Relaxed structures from a DFT study of Bi on As's site at the As core of the perfect 60° dislocation in GaAs (F-43m)

They can include metastable forms and reference structures, such as a clean host or a free molecule. Learned potentials proposed many of the starting structures, and made any amorphous part.

The defect in the dipole's cell (As287BiGa288, charge +1, net moment 1 μB), relaxed in r2SCAN:
576
Lattice="18.9511 -19.7375 -0.8986 22.6495 19.7375 0.508 0 0 16.0337" pbc="T T T"
As 24.828 -0.432 -0.215
As 23.019 -3.706 0.025
Ga 18.363 -2.876 0.019
Ga 25.325 -2.868 0.026
Ga 23.182 -6.17 0.148
As 16.125 -3.756 0.099
As 20.643 -16.858 0.202
Ga 23.02 -16.021 0.2
As 23.188 -13.555 0.232
As 25.605 -10.27 0.234
Ga 20.928 -9.451 0.222
As 20.875 -6.99 0.167
As 27.956 -6.916 0.215
Ga 16.274 -6.206 0.225
As 30.334 -3.433 0.194
Ga 16.124 -16.041 0.26
As 16.279 -13.588 0.319
Ga 25.549 -12.76 0.253
Ga 18.58 -12.74 0.259
As 18.624 -10.284 0.262
Ga 27.949 -9.433 0.281
Ga 30.297 -5.988 0.279
Ga 11.654 -3.235 0.306
Ga 14.079 -9.512 0.382
As 14.028 -7.093 0.383
As 11.786 -10.295 0.499
Ga 32.872 -2.737 0.494
Ga 9.459 -6.391 0.596
As 7.147 -7.065 0.704
As 9.428 -3.999 0.703
As 40.417 -0.437 0.656
As 33.498 -0.318 0.735
Ga 35.907 0.445 0.687
As 36.461 2.866 0.831
Ga 5.153 -2.859 0.864
Ga 1.184 0.445 1.038
Ga 32.14 3.966 1.003
Ga 34.445 7.037 0.952
As 5.68 -0.429 1.072
Ga 8.086 0.402 1.106
As 8.832 2.779 1.132
As 29.904 3.109 1.14
As 32.133 6.354 1.053
Ga 27.564 7.07 1.236
As 27.518 9.489 1.249
Ga 29.809 10.265 1.152
Ga 11.38 3.518 1.338
As 11.318 6.044 1.278
Ga 13.666 6.951 1.348
As 13.66 9.464 1.287
Ga 22.978 10.285 1.349
Ga 25.325 13.588 1.332
Ga 25.453 3.744 1.416
As 18.422 6.172 1.42
As 25.316 6.187 1.353
Ga 20.727 6.995 1.41
As 20.674 9.454 1.378
Ga 16.008 10.285 1.357
As 23.023 12.741 1.375
As 16.062 12.77 1.357
Ga 18.423 13.563 1.396
As 25.488 16.042 1.41
As 16.289 2.865 1.498
As 23.219 2.862 1.514
Ga 18.592 3.71 1.513
As 18.615 16.025 1.454
Ga 20.988 16.865 1.459
As 14.505 -0.498 1.68
Ga 16.747 0.42 1.723
As 21.384 -0.436 1.781
As 28.274 -0.357 1.781
Ga 23.638 0.426 1.752
As 19.531 -3.716 2.043
Ga 21.807 -2.879 2.003
As 26.605 -3.655 2.074
Ga 14.945 -2.947 2.069
Ga 28.949 -2.769 2.128
Ga 30.269 0.905 2.067
Ga 19.534 -16.02 2.213
Ga 22.038 -12.73 2.237
As 22.093 -10.265 2.228
Ga 24.422 -9.449 2.229
As 17.426 -7.013 2.231
As 24.388 -6.974 2.168
Ga 19.705 -6.172 2.165
Ga 26.715 -6.134 2.195
As 17.201 -16.887 2.25
As 19.71 -13.561 2.256
Ga 15.186 -12.743 2.339
As 29.116 -10.304 2.308
Ga 17.486 -9.462 2.273
As 31.473 -6.88 2.315
As 15.208 -10.311 2.37
Ga 12.873 -6.278 2.389
As 12.752 -3.853 2.36
Ga 10.64 -9.522 2.523
Ga 33.851 -6.117 2.458
As 34.009 -3.634 2.505
As 10.61 -7.119 2.577
Ga 36.444 -2.86 2.565
Ga 6.072 -6.214 2.737
As 36.96 -0.431 2.68
Ga 39.34 0.42 2.666
As 6.157 -3.779 2.834
Ga 8.46 -3.101 2.771
Ga 32.569 0.73 2.783
Ga 35.464 3.787 2.855
As 35.542 6.209 2.935
As 9.078 -0.735 3.038
As 2.251 -0.412 3.038
As 33.174 3.084 2.976
Ga 4.622 0.444 3.075
As 5.202 2.869 3.099
Ga 7.65 3.636 3.14
Ga 31 7.113 3.081
As 30.966 9.515 3.135
Ga 28.765 3.904 3.163
As 7.758 6.124 3.166
As 28.721 6.311 3.223
Ga 10.132 6.912 3.261
As 24.115 9.459 3.345
Ga 12.487 10.33 3.271
Ga 26.396 10.305 3.271
As 26.424 12.742 3.317
As 12.689 2.739 3.364
As 26.602 2.915 3.426
As 14.889 6.142 3.373
As 21.891 6.166 3.419
Ga 17.219 6.982 3.41
Ga 24.169 7.01 3.362
As 17.183 9.455 3.369
Ga 19.513 10.271 3.382
As 19.569 12.734 3.397
Ga 21.897 13.566 3.389
Ga 24.418 16.89 3.431
Ga 13.181 0.285 3.542
As 19.782 2.866 3.543
Ga 15.015 3.664 3.456
Ga 22.055 3.711 3.504
As 22.087 16.023 3.453
Ga 20.184 0.421 3.745
Ga 27.05 0.5 3.735
As 17.925 -0.436 3.769
As 24.831 -0.43 3.798
As 23.021 -3.706 4.036
Ga 18.344 -2.878 4.021
Ga 25.327 -2.867 4.036
As 16.099 -3.743 4.104
As 20.641 -16.858 4.208
Ga 23.02 -16.018 4.206
As 23.187 -13.552 4.24
As 25.605 -10.269 4.244
Ga 20.929 -9.45 4.231
As 20.877 -6.989 4.177
As 27.956 -6.916 4.225
Ga 16.268 -6.192 4.23
Ga 23.183 -6.169 4.158
As 30.334 -3.433 4.203
Ga 16.124 -16.043 4.268
As 16.281 -13.591 4.327
Ga 25.549 -12.758 4.264
Ga 18.58 -12.74 4.268
As 18.626 -10.283 4.272
Ga 27.95 -9.433 4.293
Ga 30.297 -5.988 4.288
Ga 14.071 -9.489 4.38
As 14.014 -7.064 4.378
Ga 11.642 -3.03 4.394
As 11.15 -0.654 4.372
As 11.785 -10.288 4.506
Ga 32.871 -2.737 4.503
Ga 9.471 -6.373 4.613
As 7.16 -7.051 4.719
As 9.467 -3.987 4.734
As 40.407 -0.439 4.66
As 33.496 -0.318 4.744
Ga 35.905 0.446 4.695
As 36.461 2.866 4.839
Ga 5.164 -2.859 4.865
Ga 8.151 0.331 5.037
Ga 1.17 0.446 5.04
Ga 32.142 3.968 5.011
Ga 34.446 7.042 4.959
As 5.715 -0.443 5.056
As 8.826 2.747 5.141
As 29.906 3.11 5.148
As 32.134 6.357 5.061
Ga 27.566 7.075 5.245
Ga 29.816 10.277 5.162
Ga 11.352 3.47 5.314
As 11.316 6.015 5.281
As 13.656 9.452 5.295
As 27.524 9.495 5.258
Ga 25.329 13.588 5.338
Ga 25.453 3.745 5.425
As 18.411 6.16 5.428
As 25.318 6.189 5.362
Ga 13.654 6.934 5.353
Ga 20.718 6.988 5.417
As 20.671 9.448 5.386
Ga 16.002 10.277 5.364
Ga 22.975 10.283 5.356
As 23.025 12.739 5.382
As 16.059 12.763 5.365
Ga 18.419 13.559 5.404
As 25.498 16.04 5.413
As 16.264 2.847 5.502
As 23.218 2.863 5.524
Ga 18.568 3.697 5.519
As 18.611 16.022 5.462
Ga 20.983 16.862 5.465
As 14.455 -0.524 5.639
Ga 16.69 0.402 5.719
As 21.372 -0.436 5.788
As 28.278 -0.357 5.789
Ga 23.629 0.425 5.759
As 19.521 -3.713 6.047
Ga 21.798 -2.878 6.009
As 26.607 -3.654 6.083
Ga 14.932 -2.926 6.095
Ga 28.951 -2.768 6.138
Ga 30.272 0.906 6.078
Ga 19.533 -16.019 6.219
Ga 22.038 -12.729 6.245
As 22.093 -10.264 6.237
Ga 24.422 -9.449 6.238
As 17.42 -7.008 6.236
As 24.39 -6.974 6.177
Ga 19.7 -6.169 6.172
Ga 26.716 -6.133 6.205
As 17.201 -16.89 6.256
As 19.71 -13.561 6.264
Ga 15.185 -12.738 6.341
As 29.116 -10.317 6.315
Ga 17.484 -9.457 6.279
As 31.472 -6.885 6.323
As 15.204 -10.304 6.366
Ga 12.868 -6.277 6.398
As 12.75 -3.861 6.376
Ga 10.639 -9.524 6.535
Ga 33.849 -6.121 6.465
As 34.007 -3.637 6.513
As 10.61 -7.124 6.592
Ga 36.44 -2.863 6.571
Ga 6.07 -6.21 6.748
As 36.956 -0.433 6.687
Ga 39.334 0.418 6.672
As 6.152 -3.778 6.845
Ga 8.453 -3.093 6.784
Ga 32.572 0.731 6.793
Ga 35.465 3.789 6.863
As 35.542 6.211 6.942
As 2.245 -0.416 7.028
Ga 4.619 0.439 7.041
As 33.175 3.085 6.984
As 9.041 -0.726 7.084
As 5.198 2.863 7.101
Ga 7.645 3.621 7.14
Ga 30.999 7.113 7.089
As 30.966 9.515 7.144
Ga 28.766 3.904 7.17
As 7.757 6.113 7.17
As 28.721 6.311 7.23
Ga 10.134 6.892 7.263
Ga 12.484 10.323 7.278
Ga 26.394 10.305 7.279
As 26.422 12.74 7.325
As 12.669 2.712 7.356
As 26.603 2.914 7.433
As 14.88 6.129 7.38
As 21.886 6.162 7.426
Ga 17.21 6.972 7.418
Ga 24.165 7.008 7.369
As 17.178 9.447 7.376
As 24.113 9.457 7.352
Ga 19.508 10.266 7.39
As 19.566 12.73 7.404
Ga 21.895 13.563 7.395
Ga 24.418 16.888 7.43
Ga 13.143 0.25 7.526
As 19.771 2.862 7.547
Ga 14.992 3.646 7.461
Ga 22.047 3.708 7.511
As 22.086 16.02 7.456
Ga 20.161 0.417 7.749
Ga 27.05 0.5 7.74
As 17.897 -0.44 7.768
As 24.831 -0.431 7.802
As 23.017 -3.706 8.041
Ga 18.337 -2.877 8.029
Ga 25.324 -2.868 8.042
As 16.098 -3.746 8.116
As 20.639 -16.86 8.213
Ga 23.017 -16.02 8.207
As 23.187 -13.555 8.247
Ga 20.928 -9.45 8.238
As 20.875 -6.989 8.183
As 27.957 -6.919 8.232
Ga 16.266 -6.191 8.24
Ga 23.181 -6.169 8.164
As 30.335 -3.434 8.212
Ga 16.126 -16.045 8.272
As 16.282 -13.593 8.327
Ga 25.55 -12.763 8.267
Ga 18.58 -12.74 8.275
As 18.625 -10.282 8.278
As 25.605 -10.272 8.251
Ga 27.95 -9.437 8.297
Ga 30.297 -5.989 8.295
Ga 14.073 -9.501 8.382
As 14.018 -7.079 8.376
Ga 11.632 -3.038 8.399
As 11.119 -0.666 8.419
As 11.785 -10.292 8.516
Ga 32.872 -2.738 8.511
Ga 9.467 -6.375 8.625
As 7.156 -7.056 8.727
As 9.457 -3.992 8.747
As 40.405 -0.44 8.664
Ga 35.908 0.445 8.705
As 33.499 -0.318 8.753
As 36.462 2.866 8.846
Ga 5.147 -2.864 8.871
As 5.643 -0.441 9.049
Ga 8.05 0.316 9.047
Ga 1.166 0.445 9.035
Ga 32.141 3.967 9.019
Ga 34.446 7.039 8.968
As 8.801 2.726 9.147
As 32.133 6.355 9.069
As 29.906 3.108 9.156
Ga 29.813 10.274 9.17
Ga 11.334 3.436 9.309
As 11.313 5.993 9.29
Ga 27.565 7.073 9.252
As 13.654 9.445 9.302
As 27.522 9.493 9.266
Ga 25.322 13.584 9.344
Ga 25.452 3.744 9.431
As 18.407 6.155 9.435
As 25.317 6.188 9.368
Ga 13.648 6.924 9.358
Ga 20.715 6.985 9.425
As 20.668 9.444 9.393
Ga 15.999 10.273 9.371
Ga 22.972 10.28 9.363
As 23.02 12.735 9.389
As 16.058 12.76 9.372
Ga 18.417 13.557 9.41
As 25.485 16.035 9.419
As 16.255 2.837 9.506
As 23.218 2.862 9.528
Ga 18.561 3.691 9.525
As 18.609 16.02 9.468
Ga 20.981 16.861 9.469
As 14.42 -0.531 9.679
Ga 16.666 0.389 9.725
As 21.375 -0.437 9.784
As 28.276 -0.358 9.797
Ga 23.631 0.425 9.761
Ga 21.799 -2.879 10.015
As 19.522 -3.713 10.052
As 26.605 -3.655 10.09
Ga 14.933 -2.927 10.109
Ga 28.949 -2.77 10.145
Ga 30.27 0.904 10.085
Ga 19.535 -16.023 10.228
As 22.092 -10.266 10.245
Ga 24.421 -9.451 10.244
As 17.423 -7.008 10.243
As 24.388 -6.975 10.184
Ga 19.702 -6.169 10.178
Ga 26.714 -6.135 10.211
As 17.201 -16.887 10.266
As 19.71 -13.564 10.272
Ga 15.189 -12.752 10.345
Ga 22.038 -12.732 10.252
As 29.117 -10.317 10.322
Ga 17.486 -9.459 10.287
As 31.473 -6.884 10.33
As 15.212 -10.323 10.363
Ga 12.871 -6.315 10.393
As 12.764 -3.905 10.355
Ga 10.636 -9.531 10.545
Ga 33.85 -6.119 10.472
As 34.01 -3.635 10.521
As 10.604 -7.131 10.602
Ga 36.445 -2.861 10.58
As 36.964 -0.432 10.697
Ga 39.346 0.419 10.684
Ga 6.063 -6.216 10.754
As 6.142 -3.785 10.848
Ga 8.434 -3.074 10.782
Ga 32.571 0.729 10.8
Ga 35.465 3.785 10.871
As 35.542 6.206 10.949
As 2.217 -0.415 11.035
Ga 4.569 0.449 11.036
As 33.175 3.083 10.992
As 9.002 -0.714 11.059
As 5.19 2.864 11.108
Ga 7.643 3.624 11.141
Ga 30.997 7.108 11.096
Ga 28.764 3.901 11.178
As 7.755 6.114 11.179
As 28.719 6.307 11.238
As 30.962 9.509 11.151
Ga 10.132 6.893 11.262
Ga 12.484 10.325 11.282
Ga 26.391 10.302 11.286
As 26.416 12.737 11.332
As 12.675 2.7 11.376
As 26.601 2.912 11.441
As 14.882 6.128 11.386
As 21.888 6.163 11.432
Ga 17.213 6.973 11.425
Ga 24.166 7.008 11.376
As 17.178 9.448 11.383
As 24.111 9.455 11.359
Ga 19.508 10.266 11.397
As 19.564 12.73 11.411
Ga 21.891 13.562 11.402
Ga 24.405 16.885 11.434
Ga 15.002 3.646 11.471
Ga 22.052 3.709 11.516
As 22.077 16.019 11.463
As 19.779 2.863 11.551
Ga 13.242 0.27 11.654
Ga 20.184 0.419 11.748
Ga 27.047 0.498 11.748
As 17.925 -0.439 11.756
As 24.828 -0.432 11.808
As 23.018 -3.706 12.048
Ga 18.346 -2.876 12.037
Ga 25.324 -2.868 12.05
As 16.103 -3.741 12.126
As 20.641 -16.86 12.226
Ga 23.018 -16.023 12.219
Ga 20.927 -9.451 12.247
As 20.874 -6.99 12.191
As 27.956 -6.918 12.24
Ga 16.27 -6.194 12.248
Ga 23.181 -6.17 12.173
As 30.335 -3.434 12.219
Ga 16.125 -16.042 12.285
As 16.279 -13.589 12.342
As 23.187 -13.556 12.257
Ga 25.548 -12.761 12.275
Ga 18.58 -12.742 12.283
As 18.624 -10.285 12.286
As 25.604 -10.271 12.259
Ga 27.949 -9.436 12.304
Ga 30.297 -5.989 12.303
Ga 14.084 -9.534 12.38
As 14.038 -7.122 12.359
Ga 11.675 -3.177 12.399
As 11.202 -0.797 12.42
As 11.787 -10.3 12.522
Ga 32.873 -2.738 12.519
Ga 9.458 -6.383 12.635
As 7.148 -7.064 12.734
As 9.443 -3.995 12.744
As 40.415 -0.438 12.682
Ga 35.91 0.445 12.713
As 33.5 -0.318 12.761
Ga 5.131 -2.865 12.864
As 36.462 2.866 12.856
As 5.603 -0.433 13.035
Ga 7.987 0.339 12.986
Ga 32.14 3.964 13.027
Ga 34.445 7.033 12.975
Ga 1.181 0.444 13.063
As 32.132 6.351 13.077
As 8.8 2.727 13.155
As 29.904 3.106 13.164
Ga 29.809 10.266 13.177
Ga 11.347 3.471 13.305
As 11.317 6.014 13.298
Ga 27.563 7.07 13.26
As 13.657 9.456 13.309
As 27.517 9.488 13.274
Ga 25.451 3.743 13.439
As 18.419 6.168 13.442
As 25.315 6.186 13.377
Ga 13.66 6.94 13.362
Ga 20.724 6.992 13.431
As 20.671 9.451 13.401
Ga 16.005 10.281 13.378
Ga 22.974 10.282 13.371
As 23.018 12.737 13.396
As 16.06 12.766 13.381
Ga 18.421 13.561 13.419
Ga 25.318 13.584 13.35
As 25.472 16.037 13.424
As 16.284 2.853 13.514
As 23.217 2.862 13.536
Ga 18.584 3.706 13.53
As 18.613 16.023 13.479
Ga 20.986 16.864 13.483
As 14.538 -0.492 13.733
Ga 16.778 0.408 13.739
As 21.375 -0.436 13.796
As 28.274 -0.359 13.805
Ga 23.631 0.424 13.771
Ga 21.803 -2.878 14.024
As 19.526 -3.714 14.061
As 26.604 -3.655 14.098
Ga 14.954 -2.935 14.13
Ga 30.269 0.902 14.091
Ga 19.535 -16.021 14.239
As 24.388 -6.974 14.193
Ga 19.702 -6.171 14.189
Ga 26.715 -6.135 14.219
Ga 28.949 -2.77 14.153
As 17.201 -16.887 14.276
As 19.709 -13.563 14.281
Ga 22.038 -12.732 14.262
As 22.092 -10.266 14.253
As 29.117 -10.31 14.33
Ga 17.485 -9.463 14.296
Ga 24.421 -9.45 14.253
As 17.423 -7.013 14.251
As 31.473 -6.882 14.339
Ga 15.186 -12.743 14.362
As 15.205 -10.31 14.388
Ga 12.911 -6.404 14.389
As 12.824 -4.013 14.35
Ga 10.634 -9.54 14.549
Ga 33.851 -6.118 14.481
As 34.01 -3.635 14.53
As 10.614 -7.141 14.602
Ga 36.445 -2.861 14.59
As 36.963 -0.431 14.706
Ga 39.344 0.42 14.695
Ga 6.042 -6.243 14.759
Ga 8.368 -3.148 14.778
Ga 32.57 0.73 14.808
As 6.082 -3.814 14.853
Ga 35.464 3.786 14.88
As 33.174 3.083 15.001
As 35.542 6.207 14.959
As 8.63 -0.718 15.064
As 2.256 -0.414 15.062
Ga 4.629 0.445 15.084
As 5.199 2.869 15.123
Ga 7.642 3.629 15.146
Ga 30.996 7.104 15.105
Ga 28.763 3.9 15.187
As 7.756 6.118 15.187
As 28.717 6.306 15.247
As 30.96 9.504 15.159
Bi 11.267 -0.787 15.272
Ga 10.13 6.903 15.274
Ga 12.486 10.328 15.293
Ga 26.385 10.292 15.295
As 26.399 12.725 15.34
As 12.743 2.884 15.406
As 26.6 2.912 15.45
As 14.916 6.197 15.396
As 21.888 6.164 15.442
Ga 17.245 7.011 15.434
Ga 24.166 7.005 15.386
As 17.194 9.475 15.393
As 24.106 9.451 15.369
Ga 19.522 10.282 15.407
As 19.573 12.742 15.421
Ga 21.9 13.57 15.413
Ga 15.089 3.741 15.482
Ga 22.055 3.711 15.527
As 22.089 16.026 15.477
Ga 24.42 16.89 15.453
As 19.783 2.866 15.563
Ga 13.538 0.581 15.691
As 17.947 -0.437 15.797
Ga 20.2 0.423 15.772
Ga 27.048 0.498 15.757
